DFT results

Q: What does PET-OMAD-S (machine-learned potential) give for RbBrCl$_{2}$ (R$\bar{3}$m, #166)?
A: The bulk modulus is 12 GPa.

Task: estimate the HISS result for SrMgAl$_{3}$ intermetallic (I$\bar{4}$m2, #119).
Answer: bulk modulus 52 GPa

Q: What does SevenNet-l3i5 (machine-learned potential) give for Rb$_{2}$CaCl$_{2}$Br$_{2}$ (I4/mmm, #139)?
A: The bulk modulus is 17 GPa.

Q: What does PET-OMat-S (machine-learned potential) give for Mn$_{2}$Fe$_{3}$Pd$_{3}$ intermetallic (R$\bar{3}$m, #166) (remark: not the ground state)?
A: The bulk modulus is 120 GPa.

Task: estimate the PET-OMat-S (machine-learned potential) result for Fe2VCSn (P4/mmm) (remark: not the ground state).
Answer: bulk modulus 123 GPa

Q: What does SevenNet-0 (machine-learned potential) give for the magnesium nickel oxide Mg$_{2}$NiO$_{3}$ (Immm, #71)?
A: The bulk modulus is 156 GPa.

Task: estimate the N12 result for In$_{3}$GaAs$_{2}$Sb$_{2}$ (Pmm2, #25).
Answer: bulk modulus 48 GPa

Q: What does PBEsol give for WAu$_{7}$ intermetallic (Fm$\bar{3}$m, #225)?
A: The bulk modulus is 193 GPa.

Task: estimate the PET-OMat-S (machine-learned potential) result for Ru4CoCu3Al8 (Amm2).
Answer: bulk modulus 156 GPa

Q: What does MACE-MPA-0 (machine-learned potential) give for the calcium tantalum niobium oxide Ca$_{4}$TaNbO$_{9}$ (P3c1, #158)?
A: The bulk modulus is 109 GPa.

Task: estimate the SevenNet-l3i5 (machine-learned potential) result for Nb$_{2}$Fe$_{3}$Ni$_{4}$ intermetallic (C2/m, #12).
Answer: bulk modulus 162 GPa

Task: estimate the PBEsol result for RbAgSiF$_{6}$ (P312, #149).
Answer: bulk modulus 27 GPa

Q: What does HSE06 give for Rb$_{2}$SeI$_{6}$ (Fm$\bar{3}$m, #225)?
A: The bulk modulus is 9 GPa.

Task: estimate the SevenNet-0 (machine-learned potential) result for In$_{2}$Al$_{10}$AsP$_{7}$Sb$_{4}$ (Cm, #8).
Answer: bulk modulus 62 GPa

Task: estimate the r2SCAN result for LaCu intermetallic (P6$_{3}$/mmc, #194).
Answer: bulk modulus 21 GPa

Task: estimate the PET-OMat-S (machine-learned potential) result for RuIrNi3Al5 (P-1) (P-1 order with 67% unlike pairs).
Answer: bulk modulus 147 GPa

Task: estimate the PET-OMat-S (machine-learned potential) result for HfTi2C (Cmmm).
Answer: bulk modulus 124 GPa

Task: estimate the MACE-MPA-0 (machine-learned potential) result for HfTi$_{3}$SiC$_{2}$ (Cmcm, #63).
Answer: bulk modulus 187 GPa

Q: What does MACE-MPA-0+D3(BJ) (machine-learned potential) give for the lithium lanthanum sulfide LiLaS$_{2}$ (R$\bar{3}$m, #166)?
A: The bulk modulus is 46 GPa.

Task: estimate the r2SCAN result for Sc$_{4}$Ag$_{2}$PdAl intermetallic (R$\bar{3}$m, #166).
Answer: bulk modulus 94 GPa

Q: What does PET-OMat-S (machine-learned potential) give for Mo$_{4}$Nb intermetallic (I4/m, #87)?
A: The bulk modulus is 234 GPa.

Task: estimate the r2SCAN result for Al$_{5}$PtPd$_{2}$ intermetallic (I4/mmm, #139).
Answer: bulk modulus 154 GPa

Task: estimate the PBEsol result for Mo$_{3}$Co$_{3}$Pt$_{2}$ intermetallic (Pmm2, #25).
Answer: bulk modulus 258 GPa

Task: estimate the r2SCAN result for IrCuNi$_{2}$Al$_{4}$ intermetallic (R$\bar{3}$m, #166).
Answer: bulk modulus 181 GPa

Q: What does PBEsol give for elpasolite Cs2KInF6 (Fm-3m)?
A: The bulk modulus is 35 GPa.

Task: estimate the HSE06+D3 result for SiI3 (R-3).
Answer: bulk modulus 4 GPa

Q: What does PBEsol give for BaSrScRuO$_{6}$ (F$\bar{4}$3m, #216) (remark: not the ground state)?
A: The bulk modulus is 160 GPa.

Q: What does SevenNet-0 (machine-learned potential) give for the lead chromium fluoride PbCrF$_{4}$ (C2/m, #12)?
A: The bulk modulus is 38 GPa.

Task: estimate the SevenNet-l3i5 (machine-learned potential) result for Ti3Ni3Ge2Si (Imm2).
Answer: bulk modulus 175 GPa

Task: estimate the SevenNet-0 (machine-learned potential) result for Ti4FeCo3 (P4/mmm).
Answer: bulk modulus 180 GPa

Task: estimate the MACE-MPA-0 (machine-learned potential) result for the yttrium germanide YGe$_{3}$ (I4/mmm, #139).
Answer: bulk modulus 58 GPa

Task: estimate the PBEsol result for LiZnIn$_{2}$ intermetallic (R$\bar{3}$m, #166).
Answer: bulk modulus 42 GPa